{"compound": "CsRbMgCd2Te4", "space_group": "P212121", "system": "(100) surface", "method": "r²SCAN+rVV10", "surface energy per unit area [J/m²]": 0.14}
{"compound": "LaDyNi3P3O", "space_group": "P4/nmm", "method": "r²SCAN, with independent particles", "Im(ñ) of the film at 193 nm": 1.52, "index of refraction of the film at 193 nm": 2.40}
{"compound": "MgAl", "space_group": "P-6m2", "method": "DFT-r2SCAN", "mean atomic volume [Å³/atom]": 18.9}
{"compound": "Pt2HfS6", "space_group": "P3m1", "method": "TASK", "calculated offset of the lowest direct gap above the band gap from the TASK meta-GGA [eV]": 0.57}
{"compound": "zincblende zinc monoxide", "system": "temperature: 300, grain: 1000", "method": "Boltzmann equation in the hybrid HSE06", "average lattice thermal conductivity at 300 K from the Boltzmann transport equation (HSE06) [W/(m·K)]": 59.81, "lowest principal lattice thermal conductivity (LTC) at 300 K from an HSE06 phonon BTE calculation [W/(m·K)]": 59.81, "highest-to-lowest directional ratio of lattice thermal conductivity κ_l at 300 K obtained by solving the BTE with HSE06": 1.00, "average phonon broadening relative to mode frequency at 300 K from the BTE with the HSE06 hybrid functional [%]": 0.82, "HSE06 BTE fraction of phonon thermal conductivity arising from intermode tunneling at 300 K [%]": 0.66, "average lattice thermal conductivity at 300 K for a grain size of 1000 nm (BTE, HSE06) [W/(m·K)]": 44.76, "experiment": "ZnO (P63mc): thermal conductivity 60 W/(m K) (ceramic, 298 K, 0.5% porosity)"}
{"compound": "dimolybdenum nitride", "space_group": "R-3m", "method": "rev-vdW-DF2", "calculated bandgap [eV]": 0.00, "experiment": "Mo2N (phase not stated): band gap 0 eV (a metal, no gap)"}
{"compound": "WTc3", "space_group": "P42/mmc", "system": "(221) facet", "method": "DFT-r2SCAN", "work function [eV]": 4.41}
{"compound": "Mn5Sn7", "space_group": "I4mm", "method": "DFT-r2SCAN", "ρ [g/cm^3]": 7.20, "E_hull (compound itself excluded from the hull) [meV atom⁻¹]": 79, "cohesive energy per atom [eV per atom]": 3.21, "N(E_F) [per eV per atom]": 0.50}
{"compound": "ilmenite-type zinc tin trioxide", "method": "G0W0 from r²SCAN, before the exciton", "calculated G₀W₀ quasiparticle gap (excitonic effects neglected) [eV]": 3.74}
{"compound": "MnFe3Ga", "space_group": "P21/m", "method": "DFT-r2SCAN", "site magnetic moment (max.) [μ_B]": 3.38, "saturation magnetization [T]": 2.05, "unsigned degree of spin polarisation at E_F [%]": 28, "energy gain of the FM state over the most stable alternative spin configuration [meV per magnetic atom]": 71}
{"compound": "half-Heusler LiAlSi", "system": "(311) facet", "method": "DFT-r2SCAN", "surface energy per unit area [J/m²]": 1.16}
{"compound": "NdPaO4", "space_group": "R-3m", "method": "r²SCANh", "remark": "4f moments left out", "net spin moment [Bohr magnetons per atom]": 0.00}
{"compound": "ZrTa2S6", "space_group": "C2/m", "method": "r²SCAN+rVV10", "rms group velocity of electrons at the Fermi energy [10⁵ m/s]": 4.84, "lowest intraband plasma frequency over all polarization directions [eV]": 1.36, "product of bulk resistivity and electron mean free path [10⁻¹⁶ Ω m²]": 18.8, "ρ_0λ along the optimal transport axis [10⁻¹⁶ Ω m²]": 11.4, "ρ_0λ along the worst transport axis [10⁻¹⁶ Ω m²]": 117.0, "Drude plasma frequency for E ∥ a [eV]": 3.92}
{"compound": "AgMgF5", "space_group": "P-1", "system": "(001) facet", "method": "DFT-r2SCAN", "surface energy per unit area [J/m²]": 0.49}
{"compound": "Ag2ZnGeS4", "space_group": "P-42m", "system": "temperature: 300", "method": "Boltzmann equation in r²SCAN", "direction-averaged lattice contribution to the thermal conductivity at 300 K from Boltzmann transport theory at the r2SCAN level [W/(m·K)]": 1.10, "lattice thermal conductivity along the least conductive direction at 300 K (BTE, r2SCAN) [W/(m·K)]": 0.70, "κ_L,max/κ_L,min at 300 K (r2SCAN, BTE)": 1.85, "mean fractional phonon linewidth at T = 300 K from r²SCAN Boltzmann transport calculations [%]": 4.86, "wave-like tunneling fraction of the lattice thermal conductivity at 300 K from the Boltzmann transport equation with r2SCAN [%]": 13.79}
{"compound": "delafossite CuRhO2", "system": "(01-12) facet", "method": "DFT-r2SCAN", "surface energy per unit area [J/m²]": 1.16}
{"compound": "LuGa3", "space_group": "Pm-3m", "system": "(111) surface", "method": "DFT-PBEsol", "surface energy per unit area [J/m²]": 1.03}
{"compound": "MgCu3", "space_group": "P63/mmc", "method": "DFT-r2SCAN", "orientationally averaged coefficient of linear thermal expansion α_L at 300 K from fully quasiharmonic r²SCAN calculations [ppm/K]": 20.5, "percentage of the positive CTE contribution offset by negative-Grüneisen modes at 300 K (r2SCAN) [%]": 0.00}
{"compound": "tungstia", "space_group": "P21/c", "system": "(110) facet", "method": "r²SCAN+U", "surface energy per unit area [J/m²]": 0.62}
{"compound": "beta-moly disilicide", "space_group": "P6222", "system": "temperature: 300", "method": "Boltzmann equation in PET-MAD, on a structure that the potential relaxed and DFT didn't", "coherence fraction κ_C/κ_L at 300 K (MLIP, BTE) [%]": 2.29, "four-phonon scattering fraction for heat-carrying phonons at 300 K (BTE, MLIP) [%]": 4.8, "MFP below which phonons contribute 50% of κ_lat at 300 K (ML potential, BTE) [nm]": 35.0, "a-axis lattice thermal conductivity at 300 K (BTE, machine-learned potential) [W/(m·K)]": 11.60, "κ_lat along the b axis at 300 K from the phonon Boltzmann equation with a machine-learned potential [W/(m·K)]": 11.60, "c-axis lattice thermal conductivity at 300 K from the Boltzmann transport equation with a machine-learned potential [W/(m·K)]": 17.34, "experiment": "MoSi2 (tetragonal, I4/mmm): thermal conductivity 0.485 W/(cm K), or 48.5 W/(m K) (300 K), thermal conductivity 49 W/(m K)"}
{"compound": "AgTaSi2O7", "space_group": "P4bm", "method": "DFT-r2SCAN", "mean atomic volume [Å³/atom]": 13.7}
{"compound": "Si(SeO3)2", "space_group": "P21/c", "method": "DFT-r2SCAN", "ρ [g/cm^3]": 4.31, "E_hull (compound itself excluded from the hull) [meV atom⁻¹]": 54, "cohesive energy per atom [eV per atom]": 4.40}
{"compound": "Ca7ZrIrZn", "space_group": "P4/nmm", "method": "DFT-r2SCAN", "ρ [g/cm^3]": 3.00, "E_hull (compound itself excluded from the hull) [meV atom⁻¹]": 82, "cohesive energy per atom [eV per atom]": 3.05, "N(E_F) [per eV per atom]": 1.12}
{"compound": "Ca3Mg6Ge2Si3", "space_group": "P63/m", "method": "DFT-r2SCAN", "mean atomic volume [Å³/atom]": 21.8}